Calculated properties

PET-MAD, on structures that it relaxed and DFT didn't predicts that a (0001) slab of C2 Sb1 Ti3 (space group P6$_{3}$/mmc, hexagonal) (remark: on (0001), next to Ti) has a co-adsorption energy of neighbouring H$_{2}$ fragments from a machine-learning interatomic potential at its own optimised geometries of -1.62 eV. PET-MAD, on structures that it relaxed and DFT didn't gives a (10-110) slab of Ag5 In1 Mg4 (space group R-3m, rhombohedral) (remark: on (1 0 −1 10), next to Ag) a co-adsorption energy of neighbouring H$_{2}$ fragments from a machine-learning interatomic potential at its own optimised geometries of -0.19 eV. PET-MAD, on structures that it relaxed and DFT didn't predicts that a (001) slab of Cu1 Pt2 Zr1 (space group Pmmn, orthorhombic) (remark: on (001), next to Pt and Zr) has a co-adsorption energy of neighbouring H$_{2}$ fragments from a machine-learning interatomic potential at its own optimised geometries of -0.74 eV. PET-MAD, on structures that it relaxed and DFT didn't gives the (130) surface of ZrIrZn (space group Cmcm) (remark: on (130), next to Ir, Zn and Zr) a co-adsorption energy of neighbouring H$_{2}$ fragments from a machine-learning interatomic potential at its own optimised geometries of -0.97 eV. PET-MAD, on structures that it relaxed and DFT didn't gives the (10-10) surface of V2GaN (space group P63/mmc) (remark: on (10−10), next to Ga and V) a co-adsorption energy of neighbouring H$_{2}$ fragments from a machine-learning interatomic potential at its own optimised geometries of -0.27 eV.